Simulation summary

According to r2SCAN+D3(BJ), phosphorus replacing sulfur (site 2 of 7) in Pt3SnSeS7 (P1, No. 1) (on 1 of 28 sublattice sites) has a lattice constant a of 3.604 Å, a b of 6.236 Å, a c of 11.16 Å, an average of the 3 shortest interatomic distances from the doping site of 2.360 Å and a change in average atomic volume of -1.691 %.
At the r2SCAN level, Sn substituting for Mg in Mg2WPd9 (P4/mmm) (1 in 8) shows a lattice constant a of 3.909 Å, a c of 11.91 Å, an average of the 12 shortest interatomic distances from the doping site of 2.819 Å and a change in average atomic volume of 0.461 %.
At the r2SCAN level, zirconium replacing iodine in KIO2F2 (potassium difluoroiodate) (Pca21, No. 29) (on 1 of 4 sublattice sites) shows a lattice constant a of 7.781 Å, a b of 6.297 Å, a c of 7.830 Å, an average of the 4 shortest interatomic distances from the doping site of 2.039 Å and a change in average atomic volume of -8.652 %.
At the HSE06 level, AcCN2F (P21/m) shows a lattice constant a of 5.477 Å, a b of 4.138 Å and a c of 6.676 Å.